## gaseous Nb(OH)3⁻, doublet, anion of: trihydroxoniobium
ωB97X-D3(BJ) results
shortest Nb–O bond length (central atom to ligand): 1.939 Å
maximum Nb–O distance (central atom to ligand): 1.963 Å
smallest oxygen–niobium–oxygen angle: 109 deg
∠(O–Nb–O)_max: 130 deg